DFT results

1. MgHgSe2 (space group P21/m): r²SCAN lattice constant a 4.046 Å, lattice constant b 6.862 Å, lattice constant c 7.128 Å, density 6.426 g/cm³, mean distance to the nearest neighbour 2.565 Å, β of the conventional cell 91.37 °